one Zn atom on free-standing graphene with a divacancy whose 4 rim atoms are replaced by N and O in turn | r²SCAN+rVV10 (remark: not checked against measurements; leaving the opening costs more) | barrier to pass through the sheet from its deepest site: 0.52 eV
polar orthorhombic (Pca21) Hf0.5Zr0.5O2 with Mg on 3.12% of the cation sites and compensating vacancies on 1.56% of the O sites, (111) film at +1% biaxial strain, one quasi-random Zr16Hf15MgO63 cell, uniform polarization reversal through the tetragonal structure | r²SCAN (remark: the same calculation in r2SCAN+rVV10 missed its lab check; the tetragonal structure is distorted; real films switch at far lower fields) | intrinsic coercive field from the path's steepest slope (forward): 11.4 MV/cm | intrinsic coercive field from the path's steepest slope (backward): 9.5 MV/cm
gaseous NbCl, name: niobium monochloride | ωB97X-D3(BJ) | Hirshfeld charge on the Nb atom: 0.28 e | Hirshfeld charge on the Cl atom: -0.28 e | Hirshfeld spin population on the Nb atom: 3.91 | Hirshfeld spin population on the Cl atom: 0.09
H atom transfer from adsorbed C$_{2}$H$_{5}$ to the Al-terminated Al$_{3}$Ti(110) surface, leaving CH$_{3}$CH* | r²SCAN+rVV10//rev-vdW-DF2 (remark: not checked against measurements) | reaction energy (each species adsorbed separately): 0.23 eV
substitutional Cl (Ni site) at the (111) twin boundary of NiSi in the MnP structure, 0.88 solutes per nm² of boundary | LAK + Landauer transport (remark: the same calculation in r2SCAN missed its lab check on pure metals' clean boundaries; may not be converged) | specific resistance added to the clean boundary's: 0.040 fΩ m² | specific resistance: 1.67 fΩ m² | mean electron reflection probability: 50.3 % | Landauer conductance per area: 0.3015 ×10¹⁵ S/m²
amorphous InGaZnO$_{4}$, O atom (neighbours Zn at 1.85 Å (which has 3 O), Zn at 1.97 Å (5 O), In at 2.09 Å (5 O); 2.97 Å from the defect) at an O vacancy (charge +2; the missing O was bonded to 2 In, 1 Ga and 1 Zn; nearest metals Zn at 2.5 Å, In at 2.5 Å, Ga at 2.7 Å, In at 2.8 Å and Zn at 3.1 Å) | LAK with a full core hole on r²SCAN geometries (remark: such values missed their lab check; a learned potential made the glass) | shift of the onset of the O K-edge absorption (relative to the same atom without the defect): -0.21 eV | shift of the centroid of the O K-edge absorption (relative to the same atom without the defect): 0.03 eV
clean TiN (100) facet, bis(ethylcyclopentadienyl)ruthenium adsorbed on a full inhibitor layer of HCOOH (bound by HCOOH → CHO2* + ½ H2; 5.6 per nm²), less one molecule per cell,, in-plane cell area 1.78 nm², pressure of the gas 10 Pa | transition-state theory on r²SCAN+rVV10 (remark: not checked against measurements; with estimated vibrations) | log10 of the equilibrium fractional coverage by the intact molecule, ignoring reactions (250 °C): -5.8
the gas-phase ion-pair formation e⁻ + Mn(MeCp)(CO)2 → Mn(MeCp)(CO)⁻ + CO⁺ + e⁻ | r²SCAN-D4//ωB97X-D3(BJ) (remark: not checked against measurements; a ground state's spin is unsure) | thermochemical threshold energy at 0 K: 14.71 eV